Computed values

compound  symmetry  system  functional  result
Hf2NbWC4(010) slab  C2/m  6.3 Å thick film  r2SCAN  nearest-neighbor distance averaged over all atoms 2.092 Å; film thickness measured between the outermost atomic centers 4.747 Å; separation of the closest pair of atoms 2.005 Å
Cs2ZnSi(010) slab  Cmcm  11.6 Å thick film  r2SCAN  nearest-neighbor distance averaged over all atoms 2.981 Å; film thickness measured between the outermost atomic centers 12.80 Å; separation of the closest pair of atoms 2.316 Å
Cd6SSe5(010) slab  Cmmm  16.8 Å thick film  r2SCAN  nearest-neighbor distance averaged over all atoms 2.758 Å; film thickness measured between the outermost atomic centers 14.27 Å; separation of the closest pair of atoms 2.604 Å
YTe2(100) slab  P4/nmm  19.7 Å thick film  r2SCAN  nearest-neighbor distance averaged over all atoms 3.114 Å; film thickness measured between the outermost atomic centers 18.98 Å; separation of the closest pair of atoms 3.016 Å
MnP-type PtSi(110) slab  -  4.5 Å thick film  r2SCAN  nearest-neighbor distance averaged over all atoms 2.343 Å; film thickness measured between the outermost atomic centers 3.643 Å; separation of the closest pair of atoms 2.281 Å
Ti4SnC2P(11-20) slab  P-6m2  6.3 Å thick film  r2SCAN  nearest-neighbor distance averaged over all atoms 2.189 Å; film thickness measured between the outermost atomic centers 5.390 Å; separation of the closest pair of atoms 1.976 Å
Ta2WB2(100) slab  P4/mbm  18.2 Å thick film  r2SCAN  nearest-neighbor distance averaged over all atoms 2.197 Å; film thickness measured between the outermost atomic centers 17.07 Å; separation of the closest pair of atoms 1.806 Å
RbIF  -  film with its surfaces parallel to the (101) planes, ~8 Å thick, indexed on the ordered crystal's axes, outermost Rb replaced by K  PBEsol  nearest-neighbor distance averaged over all atoms 2.537 Å; geometric thickness (center to center of the outermost atoms) 5.613 Å; distance from a substituted site to the nearest host atom in the film 2.474 Å
Ag7Cu2(100) slab  P-1  4.8 Å thick film  PBEsol  nearest-neighbor distance averaged over all atoms 2.626 Å; film thickness measured between the outermost atomic centers 4.004 Å; separation of the closest pair of atoms 2.497 Å
Ta8Ni(110) slab  I4/mmm  6.7 Å thick film  r2SCAN  nearest-neighbor distance averaged over all atoms 2.738 Å; film thickness measured between the outermost atomic centers 4.420 Å; separation of the closest pair of atoms 2.668 Å
TaV4Mo5(110) slab  P4/mmm  8.7 Å thick film  r2SCAN  nearest-neighbor distance averaged over all atoms 2.586 Å; film thickness measured between the outermost atomic centers 6.666 Å; separation of the closest pair of atoms 2.519 Å
MgZrZn2  -  film with its surfaces parallel to the (110) planes, ~12 Å thick, outermost Mg replaced by Li  PBEsol  nearest-neighbor distance averaged over all atoms 2.764 Å; geometric thickness (center to center of the outermost atoms) 9.447 Å; distance from a substituted site to the nearest host atom in the film 2.854 Å
Ga3NAsSb(010) slab  Imm2  9.8 Å thick film  r2SCAN  nearest-neighbor distance averaged over all atoms 2.213 Å; film thickness measured between the outermost atomic centers 8.752 Å; separation of the closest pair of atoms 1.911 Å
Hf2RhZn  -  (110) film, about 9 Å thick, with Au for the outermost Rh  PBEsol  nearest-neighbor distance averaged over all atoms 2.785 Å; geometric thickness (center to center of the outermost atoms) 7.530 Å; distance from a substituted site to the nearest host atom in the film 2.842 Å
PbCd2ZnSe4  Cm  (010) surface, 6.4 Å film  HSE06  nearest-neighbor distance averaged over all atoms 2.533 Å; film thickness measured between the outermost atomic centers 4.990 Å; separation of the closest pair of atoms 2.368 Å
InAl3PAs3  P3m1  (11-20) surface, 8.1 Å film  HSE06  nearest-neighbor distance averaged over all atoms 2.422 Å; film thickness measured between the outermost atomic centers 7.036 Å; separation of the closest pair of atoms 2.314 Å